Crystal; Space group; System; Method; Result
Li2AgP; P63/mmc; (0001) surface, 19.0 Å film; PBEsol; "mean nearest-neighbour (NN) spacing 2.498 Å; film thickness (nucleus to nucleus) 17.60 Å; smallest interatomic separation 2.471 Å"
ordered Ga0.5Al0.5As0.5P0.5; No. 26; -; r2SCAN+D3(BJ); calculated energy gap 1.73 eV
Zn2GaAl3O8; R-3m; -; PBEsol; "a 5.749 Å; c-axis lattice parameter 14.24 Å; crystallographic density D_x 5.005 g cm⁻³; mean nearest-neighbour (NN) spacing 1.930 Å; average bond length from Zn to its 4 closest atoms 1.956 Å"
Ge2SbGaTe5; No. 156; neutral Te antisite on the Ga site (Te_Ga), 36-atom host supercell; rev-vdW-DF2; density of electronic states g(E) within roughly 0.4 eV on either side of the Fermi level 0.309 states/eV per atom
AgNiAu2Sn2; No. 63; -; PBE; density of electronic states g(E) within roughly 0.4 eV on either side of the Fermi level 0.518 states/eV per atom
ordered Mg0.5Zn0.5F2; No. 109; -; PBEsol; conduction-band effective mass 0.49 m_0
AlN; -; slab cut parallel to the (110) plane, ~11 Å thick, outermost Al replaced by Ga; r2SCAN; calculated direct band gap 3.042 eV
HfWN2; No. 174; -; PET-MAD-S 1.6 (machine-learned potential); formation energy from the elements -1.07 eV per atom
W2MoS4Se2; No. 156; neutral Mo antisite on the W site (Mo_W) (site 1 of 2), 36-atom host supercell; HSE06; "calculated width of the largest electronic gap close to E_F 1.274 eV; calculated HOMO-LUMO energy gap ΔE_HL 1.274 eV"
ordered Hf0.5Zr0.5SiO4; No. 82; neutral Si monovacancy (V_Si) (site 1 of 2), supercell size: 24 atoms, reference: pure elements; PBE; formation energy 13.26 eV
RbFeS2 (001); No. 15; 9.5 Å thick film; PBEsol; ionization energy 4.52 eV
BiCu; No. 194; -; r2SCAN; volume per atom 21.3 Å³ per atom